Simulation summary

With revPBE, we obtain for Cs4Pb2SnGeI12 (#6) (remark: doubtful: it includes the strain energy of another functional's geometry) a ΔHf of -0.9 eV/atom.

Calculations on Pt4NiPd3Si8 (#6) with PBEsol yield a V/N of 14 Å³/atom.